Calculated properties

Crystal  System  Method  Remark  Result
InGaZnO4 in the amorphous state  O atom (bonded to 3 In; 2.58 Å from the defect) at an O vacancy with one H 4.0 Å away (charge -1; as H on metal; the missing O was bonded to 1 In, 1 Ga and 1 Zn; the metals nearest to the vacant site are Ga at 1.4 Å, In at 1.7 Å, Zn at 2.2 Å, Zn at 3.3 Å and In at 3.5 Å)  r²SCAN  not checked against measurements; a learned potential made the glass; metals trap two of the electrons, and in HSE06 such forms are almost never as stable as charge +1; without the cell's charged background, about 0.2 eV higher per unit of positive charge; with the core hole its sign may differ  initial-state O 1s core-level shift (CLS) from the mean O binding energy in the defect-free film -0.39 eV; O 1s binding energy shift without final-state effects, relative to the same atom in the absence of the defect -0.19 eV
a-InGaZnO (In:Ga:Zn = 2:3:1)  Ga atom (bonded to 4 O; 1.71 Å from the defect) at an O vacancy holding one H (charge +1; as H on metal; the missing O was bonded to 2 Ga and 1 Zn; nearest metals Ga at 1.7 Å, Ga at 1.7 Å, Zn at 2.6 Å, Ga at 3.5 Å and Zn at 3.5 Å)  LAK on r²SCAN geometries  such values missed their lab check; a learned potential made the glass; includes a lasting rearrangement of the glass  ⁷¹Ga NMR quadrupolar coupling parameter C_Q 11.2 MHz